formula & symmetry & system & experiment & theory & remark & result \\
\hline
stannite CZTSe & - & substitutional iodine on the selenium site, 1 in every 20 substituted & - & DFT (PBE) & - & computed ε(lowest unoccupied) − ε(highest occupied) 0.000 eV \\
tetragonal KAg$_2$SbTe$_4$ & I$\bar{4}$2m, tetragonal & - & - & DFT (PBEsol) & doubtful: the gap is so narrow that the bands may be inverted & conduction-band effective mass 0.46 mₑ \\
Ga4B2P5Sb & P3m1 & Zn substituting for Ga (site 2 of 4), 1 in 16 & - & MACE-MPA-0 (machine-learned potential) & - & ΔE$_{sub}$ 0.39 eV \\
Zn2SSe & P-4m2 & Te substituting for S, 1 in 8 & - & DFT (PBE) & - & ΔE$_{sub}$ 0.89 eV \\
(111) cubic nickel surface & Fm$\bar{3}$m, cubic & 10.0 Å thick film & Ni (Fm-3m): mean surface energy = 1.94 J/m² (at melting point, in vacuum, zero creep) & WC & doubtful: it includes the strain energy of another functional's geometry & surface formation energy 2.29 J/m2 \\
(110) tetragonal MgHgS$_2$ surface & P4/mmm, tetragonal & 8.1 Å thick film & - & DFT (PBEsol) & doubtful: it includes the strain energy of another functional's geometry & surface formation energy 0.39 J/m2 \\
InSbSe$_2$Te & - & substitutional tin on the antimony site in a sheet, dopant: Sn, 25% & - & DFT (r2SCAN) & doubtful & total spin moment m$_s$ of the cell 0.409 μB; largest atomic spin magnetic moment 0.037 μB \\
orthorhombic LaCu$_2$Pt$_3$ & Cmmm, orthorhombic & - & - & WC & - & mean density of states in a window of roughly ±0.4 eV centred on E$_F$ 0.448 states/eV per atom \\
Cu3RhCo2Al6 & Cmmm & - & - & PET-OMat-S (machine-learned potential) & - & θ$_D$ from elastic constants 439.1 K \\
β-tin-type InSb & I-4m2 & (100) surface, 14.5 Å film & InSb (zincblende, F-43m): work function = 4.8 eV (300 K) & PBE+D3(BJ) & - & work function 4.26 eV \\
ScAl3O6 & R3 & N substituting for O (site 1 of 2), 1 in 24 & - & SevenNet-0+D3(BJ) (machine-learned potential) & - & ΔE$_{sub}$ 5.22 eV \\
rhombohedral Hf$_5$Zr$_2$N$_7$ & R$\bar{3}$m, rhombohedral & substitutional carbon on the nitrogen site (site 4 of 4), dopant: C, 14.3% & - & DFT (PBEsol) & - & mean density of states in a window of roughly ±0.4 eV centred on E$_F$ 0.283 states/eV per atom \\
orthorhombic Ta$_2$AsP & Imm2, orthorhombic & - & - & DFT (PBE) & doubtful: it includes the strain energy of another functional's geometry & E$_{form}$ -0.69 eV per atom \\
Th2S3-type Ti2O3 & Pnma & (100) surface, 7.8 Å film & bulk Ti2O3 (corundum, R-3c): band gap = 0.2 eV (approximate, semiconducting phase below 390 K) & DFT (LDA) & - & computed bandgap 0.00 eV \\
trigonal Cd$_3$Zn$_3$TeS$_2$Se$_3$ & P31m, trigonal & neutral antisite tellurium on the cadmium sublattice, calculated in a cell of 36 atoms & - & DFT (PBE) & - & average nearest-neighbor outward relaxation at the defect site 0.099 angstrom; maximum change in position of a host atom 0.216 angstrom \\
(101) γ-titanium aluminide surface & - & 4.6 Å thick film & - & PET-MAD-S 1.6 (machine-learned potential) & - & surface formation energy 1.87 J/m2 \\
monoclinic W$_2$SeTe$_3$ & C2/m, monoclinic & - & - & rev-vdW-DF2 & - & computed bandgap 0.76 eV \\
Sr2HfZrO6 & C2/m & neutral O interstitial, 30-atom cell, from the pure elements & - & DFT (PBE) & doubtful: it includes the strain energy of another functional's geometry & energy of formation 1.19 eV \\
monoclinic Ge$_5$Si$_{11}$ & Pm, monoclinic & neutral germanium self-interstitial, supercell size: 32 atoms, chemical potential limit: Si-rich & - & DFT (LDA) & doubtful: it includes the strain energy of another functional's geometry & energy of formation 3.13 eV \\
monoclinic CaGa$_2$C$_2$ & P2/m, monoclinic & - & - & DFT (PBE) & - & mean atomic volume 15.3 Å³/atom \\
(110) rock-salt zinc(II) oxide surface & - & 9.0 Å thick film & ZnO (P63mc): ionisation energy = 7.3 eV (n-type, depends on adsorbed gases) & PBEsol+D3(BJ) & - & ionization energy 4.94 eV \\
AlTaO4 & C2/m & - & - & HSE06@PBE & - & computed bandgap 6.04 eV \\
tetragonal WMoO$_6$ & P4mm, tetragonal & neutral oxygen vacancy (next to 1 Mo), calculated in a cell of 32 atoms & - & DFT (PBEsol) & - & computed largest spacing between adjacent energy levels near the Fermi level 0.373 eV; computed ε(lowest unoccupied) − ε(highest occupied) 0.000 eV \\
hexagonal lithium bismuthide & P6$_3$/mmc, hexagonal & neutral bismuth vacancy, supercell size: 24 atoms, chemical potential limit: Li-rich & - & PET-OMat-S (machine-learned potential) & - & energy of formation 0.62 eV \\